{"formula": "a-Si3N4 with 4.3 F/nm² and 4.3 NH/nm²", "case": "reaction N-H* + SiMe3(NMe2) → N-SiMe3* + HNMe2 (SiMe3(NMe2) = (dimethylamino)trimethylsilane), supercell area of 1.16 nm²", "xc": "ωB97M-V//r²SCAN+rVV10", "remark": "r2SCAN+rVV10 missed its lab check on barriers; its edge-sharing tetrahedra may be unusually reactive; one patch of a glass that a learned potential made; the slab has a lower form", "barrier height measured from the adsorbed state [eV]": 1.13, "saddle-point energy relative to the isolated reactants [eV]": 0.31}
{"formula": "a-SiO2 (F coverage: 4.1 nm⁻²)", "case": "reaction F* + SiMe3(NMe2) → NMe2* + SiMe3F (SiMe3(NMe2) = (dimethylamino)trimethylsilane), supercell area of 1.45 nm²", "xc": "optB88-vdW//r²SCAN+rVV10", "remark": "r2SCAN+rVV10 missed its lab check on barriers; one patch of a glass that a learned potential made; the slab has a lower form", "barrier height measured from the adsorbed state [eV]": 1.19, "saddle-point energy relative to the isolated reactants [eV]": 0.29}
{"formula": "(111)-oriented Si with an otherwise H-saturated surface", "case": "reaction CH3* + H* → CH4(g) (recombinative desorption) at two neighbouring top atoms (Si-CH3 and Si-H), simulation cell of area 1.15 nm²", "xc": "HSE06-D3(BJ)//r²SCAN+rVV10", "remark": "r2SCAN+rVV10 missed its lab check on barriers; a state with two lone dangling bonds may have a lower, spin-polarized form", "activation energy [eV]": 3.15, "reverse barrier from the adsorbed products [eV]": 1.16}
{"formula": "H/Ge(100)-(2×1) with H-Ge-Ge-H dimers", "case": "etch step (*Ge)2(*GeH)GeH + CF2(g) → (*Ge)2GeH-CF2-*GeH (CF2 inserting into the Ge-Ge dimer bond), in-plane cell area of 1.28 nm²", "xc": "r²SCAN+rVV10", "remark": "this method missed its lab check on barriers", "barrier height ΔE‡ above the adsorbed pre-reaction complex [eV]": 0.58, "ΔETS vs. isolated reactants [eV]": 0.38, "backward barrier [eV]": 2.53, "overall energy barrier (largest rise from any state to a later one) [eV]": 0.58}
{"formula": "H-terminated Si(001)-(2×1) except at the reaction site", "case": "reaction SiHCl3(g) → SiHCl2* + Cl* (dissociative adsorption; SiHCl2 goes to the Ge atom and Cl to the Si atom) at the two atoms of one dimer (bare Si and bare Ge), surface supercell of 2.36 nm²", "xc": "rev-vdW-DF2//r²SCAN+rVV10", "remark": "r2SCAN+rVV10 missed its lab check on barriers", "ΔE‡ (from the adsorbed state) [eV]": 0.27, "energy of the transition state above the separated reactants [eV]": -0.12, "reverse activation barrier Ea(rev) [eV]": 1.85, "overall energy barrier (largest rise from any state to a later one) [eV]": 0.27}
{"formula": "hydroxylated monoclinic HfO2(-111), with 2.3 terminal OH and 2.3 bridging OH per nm²", "case": "reaction O-H* + HfI4 → O-HfI3* + HI (first ligand exchange), 1.31 nm² cell", "xc": "r²SCAN+rVV10", "remark": "this method missed its lab check on barriers; a higher saddle may lie on the way; a lower path may exist; other bonds change too", "ΔE‡ (from the adsorbed state) [eV]": 1.19, "overall kinetic barrier for reaction and desorption (largest cumulative climb between any state and a later one) [eV]": 1.35}